DFT results

HSEsol gives Nb$_{2}$SnPtS$_{8}$ in Pm a near-Fermi-level density of states (DOS, window half-width ≈ 0.4 eV) of 0.236 states/eV per atom.
DFT (PBEsol) predicts that Zr2PtPd5 in Pbam has a near-Fermi-level density of states (DOS, window half-width ≈ 0.4 eV) of 0.612 states/eV per atom.
r2SCAN meta-GGA predicts that the point defect Ga$_\text{B}$ in PtRh$_{2}$MgB in P4/mmm (1 in 8) has a near-Fermi-level density of states (DOS, window half-width ≈ 0.4 eV) of 0.622 states/eV per atom.
BEEF-vdW gives Au substituting for Cu (site 1 of 2) in Cu3AsS4 in I-42m (1 in 12) a near-Fermi-level density of states (DOS, window half-width ≈ 0.4 eV) of 0.240 states/eV per atom.
r2SCAN meta-GGA gives a neutral Sn interstitial in Hf2Sn2S5Te3 in Cm (36-atom cell) a near-Fermi-level density of states (DOS, window half-width ≈ 0.4 eV) of 0.201 states/eV per atom.
DFT (PBEsol) gives MoVNbSi$_{2}$ in Cmmm a near-Fermi-level density of states (DOS, window half-width ≈ 0.4 eV) of 0.726 states/eV per atom and a formation energy referenced to the P4/mbm phases of Nb$_{2}$MoSi$_{2}$ and V$_{2}$MoSi$_{2}$ of 17.29 meV atom⁻¹.
DFT (PBEsol) gives Ru substituting for Mo in β-MoB2 in R-3m (1 in 8) a near-Fermi-level density of states (DOS, window half-width ≈ 0.4 eV) of 0.282 states/eV per atom.
DFT (PBEsol) predicts that the neutral point defect Fe$_\text{Hf}$ (next to 12 Fe, 3 Hf and 1 Zr) in Fe$_{8}$TaZrHf$_{2}$ in P3m1 (36-atom cell) has a near-Fermi-level density of states (DOS, window half-width ≈ 0.4 eV) of 1.112 states/eV per atom, a near-E$_{F}$ spin polarization of -13.26 %, a net magnetic moment of the simulation cell (spin only) of 35.38 μB and a largest single-site spin moment (m$_{max}$) of 2.677 μB.
DFT-LDA gives SrPd2ZnGa in I-4m2 a near-Fermi-level density of states (DOS, window half-width ≈ 0.4 eV) of 0.442 states/eV per atom.
r2SCAN meta-GGA predicts that the neutral point defect Va$_\text{C}$ (site 5 of 7) in TiNb$_{3}$Hf$_{3}$C$_{7}$ in Cm (42-atom cell) has a near-Fermi-level density of states (DOS, window half-width ≈ 0.4 eV) of 0.253 states/eV per atom.
HSEsol gives the point defect Ge$_\text{C}$ (site 2 of 2) in Mo$_{2}$C in P$\bar{3}$1m (1 in 9) a near-Fermi-level density of states (DOS, window half-width ≈ 0.4 eV) of 0.488 states/eV per atom.
r2SCAN+SOC gives Hg substituting for Ga in Sc2Ag3Ga2 in C2/m (1 in 8) a near-Fermi-level density of states (DOS, window half-width ≈ 0.4 eV) of 0.537 states/eV per atom.
DFT (PBEsol) gives Ca substituting for Mg (12-fold site) in SrMg6Zn4 in P-6m2 (1 in 18) a near-Fermi-level density of states (DOS, window half-width ≈ 0.4 eV) of 0.404 states/eV per atom.
r2SCAN-L predicts that Al$_{6}$MoZr in P4/mmm has a near-Fermi-level density of states (DOS, window half-width ≈ 0.4 eV) of 0.364 states/eV per atom.
r2SCAN+rVV10 predicts that a neutral Ir-on-Co antisite in W2IrCo in P4/mmm (32-atom cell) has a near-Fermi-level density of states (DOS, window half-width ≈ 0.4 eV) of 0.503 states/eV per atom.
OFR2 gives Sc substituting for Lu in LuCo3B2 in P6/mmm (1 in 6) a near-Fermi-level density of states (DOS, window half-width ≈ 0.4 eV) of 0.597 states/eV per atom.